Calculated properties

HSE06 on r2SCAN geometries run on amorphous InGaZnO4 (cooled at 270 K/ps), In atom (bonded to 5 O at 2.06 to 2.25 Å), defect-free, quenched sample 5 (remark: such values missed their lab check, which had only other elements; a learned potential made the glass) finished: nuclear quadrupole interaction constant C_Q(¹¹⁵In) = 201 MHz
HSE06 on r2SCAN geometries run on amorphous In-Ga-Zn oxide (In:Ga:Zn = 4:2:3), In atom (bonded to 5 O; to 6 O without the defect; 3.04 Å from the defect) at interstitial H (charge -1; as a hydroxyl; nearest metals Zn at 2.5 Å, Zn at 2.5 Å, In at 2.6 Å, In at 2.9 Å and In at 3.0 Å) (remark: such values missed their lab check, which had only other elements; a learned potential made the glass; it may ionize in a larger cell; metals trap two of the electrons, and in HSE06 such forms are almost never as stable as charge +1) finished: nuclear quadrupole interaction constant C_Q(¹¹⁵In) = -330 MHz
HSE06 on r2SCAN geometries run on non-crystalline In–Ga–Zn oxide with [In]:[Ga]:[Zn] = 10:1:1, In atom (bonded to 5 O; 2.62 Å from the defect) at interstitial H (charge +1; as a hydroxyl; nearest metals In at 2.6 Å, In at 2.6 Å, In at 3.0 Å, In at 3.1 Å and In at 3.2 Å) (remark: such values missed their lab check, which had only other elements; a learned potential made the glass; includes a lasting rearrangement of the glass) finished: nuclear quadrupole interaction constant C_Q(¹¹⁵In) = 213 MHz